one Bi atom on free-standing pristine monolayer 1T-HfSe2, at the transition state for passing through; r2SCAN+rVV10 (remark: the spin state depends on the k-mesh); Hirshfeld atomic spin moment, Bi 0.05 μB; total magnetization 1 μB
one Bi adatom on free-standing graphene with an alternating N,O rim-substituted divacancy (4 substituted sites), at its final position after adsorption; r2SCAN+rVV10 (remark: the spin state depends on the k-mesh); Hirshfeld atomic spin moment, Bi 1.68 μB; total magnetization 2 μB